Calculated properties

With r2SCAN with HSE06 band edges, we obtain for K in an interstitial position (K_i) in ordered Ga0.75Al0.25P (P-43m, No. 215) (ordered alloy, elemental reference states for all atomic chemical potentials) (remark: a lower state may be missing; not checked against measurements) a formation energy ΔEf with the Fermi level at the center of the bandgap of 3.57 eV and a stable charge state q at midgap EF of 1 e. With hybrid DFT (HSE06), we obtain for substitutional Bi on the Te site (BiTe) in ordered Mg0.75Cd0.25Te (P-43m, No. 215) (ordered alloy, elemental reference states for all atomic chemical potentials) (remark: not checked against measurements) a formation energy ΔEf with the Fermi level at the center of the bandgap of 2.51 eV, a stable charge state q at midgap EF of -1 e, a formation energy in the +3 charge state with the Fermi level at the valence band maximum of 1.68 eV, a formation energy in the +2 charge state with the Fermi level at the valence band maximum of 1.83 eV, a formation energy in the +1 charge state with the Fermi level at the valence band maximum of 2.21 eV and a formation energy in the 0 charge state with the Fermi level at the valence band maximum of 2.75 eV. With r2SCAN with HSE06 band edges, we obtain for substitutional P on the Mg site (PMg) in ordered Mg0.25Zn0.75Se (P-43m, No. 215) (ordered alloy, elemental reference states for all atomic chemical potentials) (remark: not checked against measurements) a formation energy ΔEf with the Fermi level at the center of the bandgap of 4.70 eV and a stable charge state q at midgap EF of 1 e.